DFT results

## Ga3CuCa4 (space group Amm2)
r²SCAN+rVV10 results
net spin moment: 0.03 Bohr magnetons per atom

## In24FeAs7Te24 (space group Cm)
r²SCAN+rVV10 results
net spin moment: 0.02 Bohr magnetons per atom

## Ca23Hf4TaO32 (space group Cmmm)
r2SCAN meta-GGA results
net spin moment: 0.00 Bohr magnetons per atom

## TaIn3O7 (space group P-1)
HSE06 hybrid DFT results
net spin moment: 0.00 Bohr magnetons per atom